Simulation summary

crystal & space group & case & theory & remark & result \\
\hline
monoclinic TiCaGeO5 & C2/c, No. 15 & Ta substituting for Ti, 1 in 4 & GGA-PBEsol & - & net spin moment of the cell 0.944 μB; largest spin moment on one atom 0.269 μB \\
wolframite-type InVO4 & P2/c & H substituting for O (4-fold site), 1 in 32 & r²SCAN & - & net spin moment of the cell 1 μB; largest spin moment on one atom 0.699 μB \\
spinel Rh2CdO4 & - & neutral Rh vacancy, 28-atom cell & vdW-DF-cx & doubtful: the moment doesn't fit the electron count, so bands are partly filled on this k-mesh & net spin moment of the cell 0.784 μB; largest spin moment on one atom 0.131 μB \\
cubic Pd3U3Sb4 & I-43d, No. 220 & Bi substituting for Sb, 1 in 16 & r²SCAN & - & net spin moment of the cell 24 μB; largest spin moment on one atom 2.095 μB \\
tetragonal CuPS3 & P42/mnm, No. 136 & Pt substituting for Cu, 25% Pt & r²SCAN & - & net spin moment of the cell 1 μB; largest spin moment on one atom 0.358 μB \\
monoclinic Ga5In2As5Sb2 & Cm, No. 8 & Fe substituting for Ga (site 5 of 5), 1 in 15 & GGA-PBEsol & - & net spin moment of the cell 3.066 μB; largest spin moment on one atom 2.543 μB \\
In2Al3As5 & Cm & neutral Al-on-As antisite (site 3 of 5), 30-atom cell & HSEsol & doubtful & net spin moment of the cell 2 μB \\
double perovskite La2MgGeO6 & - & Hf substituting for Mg, 1 in 4 & r²SCAN & doubtful: the moment doesn't fit the electron count, so bands are partly filled on this k-mesh & net spin moment of the cell 1.863 μB; largest spin moment on one atom 0.356 μB \\
Sc3AlO6 & R-3 & Br substituting for O (site 2 of 2), 1 in 24 & LDA & - & net spin moment of the cell 1 μB; largest spin moment on one atom 0.274 μB \\
trigonal VInCsCl6 & P312, No. 149 & neutral vanadium interstitial, 27-atom cell & GGA-PBEsol & not the ground state & net spin moment of the cell 8 μB; largest spin moment on one atom 2.007 μB \\
willemite (Zn2SiO4) & - & Au substituting for Zn (site 1 of 2), 1 in 12 & GGA-PBEsol & - & net spin moment of the cell 1 μB; largest spin moment on one atom 0.318 μB \\
chalcopyrite GaAgSe2 & I-42d, No. 122 & Au substituting for Ga, 1 in 8 & r²SCAN & doubtful: the moment doesn't fit the electron count, so bands are partly filled on this k-mesh & net spin moment of the cell 0.586 μB; largest spin moment on one atom 0.065 μB \\
TaV3O10 & P-4m2 & N substituting for O (next to 1 V), 10% N & rVV10 & - & net spin moment of the cell 1 μB; largest spin moment on one atom 0.462 μB \\
Cs2As3 & Fmmm & neutral As interstitial, 30-atom cell & GGA-PBEsol & doubtful & net spin moment of the cell 0.105 μB; largest spin moment on one atom 0.013 μB \\
YBr3 & - & neutral Br vacancy in a sheet, 32-atom cell & HSEsol & - & net spin moment of the cell 1 μB \\
CaSnAs2O8 & C2/m & neutral As vacancy, 48-atom cell & r²SCAN+rVV10 & - & net spin moment of the cell 1 μB; largest spin moment on one atom 0.376 μB \\
alpha-TeO2 & - & Ru substituting for Te, 1 in 8 & r²SCAN+rVV10 & - & net spin moment of the cell 2 μB \\
Lu2ScAlO6 & R3 & Pb substituting for Sc, 1 in 4 & LDA & - & net spin moment of the cell 0.925 μB; largest spin moment on one atom 0.215 μB \\
tetragonal TiSn2O4 & P42/mbc, No. 135 & W substituting for Ti, 1 in 4 & GGA-PBEsol & doubtful & net spin moment of the cell 0.103 μB; largest spin moment on one atom 0.045 μB \\
orthorhombic InPd2Ti2Sb & Fdd2, No. 43 & neutral antisite Pd on the In sublattice, 24-atom cell & r²SCAN & doubtful: the moment doesn't fit the electron count, so bands are partly filled on this k-mesh & net spin moment of the cell 0.670 μB; largest spin moment on one atom 0.233 μB \\
zircon-type VYO4 & - & Ge substituting for O, 1 in 24 & EV93 & - & net spin moment of the cell 1.999 μB; largest spin moment on one atom 0.861 μB \\
wurtzite GaAs & P63mc & Hf substituting for Ga, 6.25% Hf & r²SCAN & doubtful: the moment doesn't fit the electron count, so bands are partly filled on this k-mesh & net spin moment of the cell 0.854 μB; largest spin moment on one atom 0.283 μB \\
orthorhombic GaNaBr4 & Pnma, No. 62 & neutral Na vacancy, 24-atom cell & HSE06 & - & net spin moment of the cell 1 μB \\
rhombohedral GaS & R-3m, No. 166 & Mo substituting for S, 1 in 14 & rMS-RPBEl & - & net spin moment of the cell 2 μB; largest spin moment on one atom 1.818 μB \\